DFT results

Q: What does DFT (r2SCAN) give for X2-yttrium oxyorthosilicate?
A: The density is 4.43 g/cm³, the energy above competing phases is -36 meV/atom and the cohesive energy is 7.04 eV/atom.
As measured, it has a density of 4.54 g/cm³.